Simulation summary

Task: estimate the r2SCAN+rVV10 result for a monolayer of NbOI2-structured NbOClBr with its Cl above and its Br below (geometry optimization started from a polar phase) (remark: not checked against measurements).
Answer: min. Nb-O bond length (Nb CN 6) 1.82 angstrom, max. Nb-O distance (Nb CN = 6) 2.05 angstrom, min. Nb-Cl bond length (Nb CN 6) 2.45 angstrom, max. Nb-Cl distance (Nb CN = 6) 2.55 angstrom, min. Nb-Br bond length (Nb CN 6) 2.58 angstrom and max. Nb-Br distance (Nb CN = 6) 2.66 angstrom

Task: estimate the RPBE on rescaled r2SCAN geometries result for an unsupported Ø 0.65 nm nanowire with [0001] axial orientation, made of Si2Ta [P6222, #180] (15 atoms per unit cell, composition Ta5Si10) (remark: this method missed its lab check on elements' work functions; partly reconstructed from the ideal cut).
Answer: work function 4.35 eV

Q: What does r2SCAN meta-GGA give for Ga on Si's site near the interface of Si3N4 on the polar faces of Al0.25Ga0.75N (5.6 Å into the amorphous Si3N4 from interface 1, the metal face, (0001), of Al0.25Ga0.75N against Si3N4, at a site bonded to 4 N, Fermi level at the VBM of Al0.25Ga0.75N, against α-Ga and Si) (remark: one site in one model; not checked against measurements)?
A: The defect formation energy E_f for q = 0 is 1.82 eV and the defect formation energy E_f for q = -1 is 2.95 eV.

Q: What does r2SCAN+rVV10 give for the etch step (*O)3SiF + HF(g) + NH3(g) → (*O)2SiF2 + *OH + NH3(g) (HF breaking the Si-O back bond, with NH3 as the proton's relay) on α-quartz SiO2(10-10) with 7.6 vicinal silanols per nm² (1.31 nm² cell) (remark: not checked against measurements; a proton is already shared or passed in the adsorbed state; the reference surface relaxed to a lower form)?
A: The co-adsorption energy of the two reactant molecules (negative if bound) is -2.10 eV.

Task: estimate the RPBE result for NTa [P-62m, #189] (ε polymorph, pulled along [0001] with the five other stress components held at zero).
Answer: Cauchy stress at 1% tensile strain 5.41 GPa, Cauchy stress at 2.5% tensile strain 13.0 GPa, Cauchy stress at 5% tensile strain 24.2 GPa, Cauchy stress at 7.5% tensile strain 33.1 GPa, Cauchy stress at 10% tensile strain 40.4 GPa and Cauchy stress at 12.5% tensile strain 46.3 GPa

Task: estimate the B3LYP-D4/C-PCM result for the intermediate in the aqueous cleavage of the Si-O bond of Si(CH3)2(OH)-OSiH3 (a cluster model of a low-k organosilicate) by HF2⁻ with NH4⁺ (3 further explicit waters, etchant at 1 mol/L, its parts already together, associative path; at this point: adduct).
Answer: interatomic distance r(Si-O) for the bond to the departing group 1.821 angstrom, new Si–F bond length 1.855 angstrom and bond angle between the newly attached and departing groups 170 deg

Task: estimate the r2SCAN ΔSCF on r2SCAN+rVV10 geometries result for a Si atom (bonded to 2 C and 2 Cl) of intact adsorbed SiMe2Cl2 on Ir(111), with a quarter layer of O in fcc hollows (2×2) (coverage 0.98 per nm²) (remark: not checked against measurements; at best metastable, as a reacted form is lower).
Answer: core-level Si 2p3/2 binding-energy shift (relative to Si bonded to 2 C and 2 Cl in gaseous SiMe2Cl2, after adding the adsorbate-free surface's work function) -0.68 eV, initial-state part of the Si 2p3/2 shift (relative to Si bonded to 2 C and 2 Cl in gaseous SiMe2Cl2, after adding the adsorbate-free surface's work function) 1.07 eV and final-state (screening) part of the Si 2p3/2 shift (relative to Si bonded to 2 C and 2 Cl in gaseous SiMe2Cl2, after adding the adsorbate-free surface's work function) -1.75 eV

Task: estimate the DD-PBE0 on HSE06 geometries result for Si-site Mg in beta-CSi (3C polytype, charge +1, spin 3/2, about Td symmetry, nucleus: Mg with 4 C at 2.13 Å, part of the defect, 2.13 Å from the atom with the most spin).
Answer: e²qQ/h for ²⁵Mg 0.00 MHz and Voronoi atomic spin population ρ 0.152 electrons

Task: estimate the PBEsol on HSE06 geometries result for La-site Y next to La-site Y in hexagonal La2O3 [P-3m1, #164] (charge +1, spin 1/2, about Cs symmetry, nucleus: La with 7 O at 2.33 to 2.93 Å, 2.93 Å from the atom with the most spin).
Answer: Voronoi atomic spin population ρ 0.000 electrons

Q: What does HSE06 hybrid DFT give for the Al vacancy next to O-site N in theta-Al2O3 (charge -2, spin 1, on the Al site with 4 O at a mean 1.77 Å and the O site with 3 Al at a mean 1.83 Å, about Cs symmetry, nucleus: Al with 6 O at 1.84 to 1.96 Å, part of the defect, 3.53 Å from the atom with the most spin) (remark: the isotropic part lacks core polarization)?
A: The smallest-magnitude principal value of the ²⁷Al hyperfine tensor is -0.61 MHz, the principal ²⁷Al hyperfine coupling of second-largest magnitude is -0.62 MHz and the largest-magnitude principal value of the ²⁷Al hyperfine tensor is 0.73 MHz.

Q: What does ωB97M-V/C-PCM//B3LYP-D4 give for H2O2-mediated cleavage of the Mo–N bond in aqueous solution (O–O bond preserved, oxidised molybdenum nitride surface modelled as a MoO2(OH)-NHMoO2OH cluster) (3 additional explicit water molecules, 1 M etchant, pathway in which the metal first binds the incoming group) (remark: this method missed its lab check; the change with temperature is unreliable; the metal has fewer neighbors than in many solids, so may react far more easily than its film; the metal may hold too few waters; ωB97M-V's barriers on metals are below measured ones; forms with a further bridge, which can be much lower, were left out)?
A: The log₁₀(k_TST/s⁻¹) per bond (80 °C, [etchant] = 1 M) is 7.6.

Task: estimate the r2SCAN meta-GGA result for an In atom (neighbours O at 2.14, 2.15, 2.16, 2.18 and 2.34 Å; H at 1.96 Å; nearest metal In at 3.25 Å; 1.96 Å from the defect) at an O vacancy holding two H (charge +2; as one H on metal and a hydroxyl; the missing O was bonded to 4 In; nearest metals In at 2.1 Å, In at 2.1 Å, In at 2.4 Å, In at 2.6 Å and In at 3.5 Å) in a-In2O3 (remark: not checked against measurements; a learned potential made the glass; without the cell's charged background, about 0.2 eV higher per unit of positive charge; with the core hole its sign may differ).
Answer: In 1s XPS binding energy shift (initial-state approximation) referenced to the mean of all In sites in the defect-free film 0.46 eV and initial-state In 1s core-level binding energy shift relative to the same atom in the defect-free structure 0.28 eV

Q: What does r2SCAN on HSE06 geometries give for Si-site S in zinc-blende Si0.5Ge0.5 (an ordered alloy, charge +1, spin 1/2, about Td symmetry, nucleus: Si with 4 Ge at 2.40 to 2.41 Å, 5.97 Å from the atom with the most spin, mean of 12 alike)?
A: The Voronoi atomic spin population ρ is 0.009 electrons.

Task: estimate the r2SCAN meta-GGA result for an O atom (bonded to 1 In, 1 Ga and 1 Zn; 3.17 Å from the defect) at an O vacancy (charge 0; the missing O was bonded to 1 In and 2 Ga; nearest metals Ga at 1.6 Å, Ga at 1.6 Å, In at 2.9 Å, Ga at 3.1 Å and Zn at 3.1 Å) in amorphous In-Ga-Zn-O (In:Ga:Zn = 1:2:1) (remark: such values missed their lab check; a learned potential made the glass).
Answer: ¹⁷O quadrupole coupling constant (C_Q) 5.30 MHz and electric-field-gradient (EFG) asymmetry η 0.60

Q: What does PBEsol on rescaled r2SCAN geometries give for a freestanding 3.96 nm (010) film of Si2Zr [Cmcm, #63] (26 atomic planes, Si termination top and bottom, bulk-truncated d_12(Si–Zr) = 2.14 Å, 300 K, I ∥ [100]) (remark: not checked against measurements)?
A: The conductance per unit width in the ballistic limit (Fermi energy shifted by -0.2 eV) is 17.2 G₀/nm, the conductance per unit width in the ballistic limit (Fermi energy shifted by -0.1 eV) is 16.9 G₀/nm, the conductance per unit width in the ballistic limit (Fermi energy shifted by +0.1 eV) is 18.0 G₀/nm and the conductance per unit width in the ballistic limit (Fermi energy shifted by +0.2 eV) is 19.7 G₀/nm.

Task: estimate the PBE0-D3(BJ)/SMD//B3LYP-D4 result for the aqueous Si(OH)2F-OSiH3 + H3PO4 reaction (Si–O cleavage, SiO2 cluster model) (4 additional explicit H₂O, etchant at 1 mol L⁻¹, associative reaction path) (remark: this method missed its lab check).
Answer: Gibbs free energy of the reactant complex relative to the separated reactants at 25 °C 9.4 kJ mol⁻¹, activation free energy from the separated reactants to the first transition state (Si–O bond formation) at 25 °C 36.1 kJ mol⁻¹, relative Gibbs energy of the intermediate adduct (25 °C, separated reactants taken as zero) 20.1 kJ mol⁻¹, Gibbs energy of the Si–O cleavage/H-transfer transition state TS2 at 25 °C relative to the reactants at infinite separation 59.5 kJ mol⁻¹ and Gibbs free energy of the product complex relative to the separated reactants at 25 °C 25.0 kJ mol⁻¹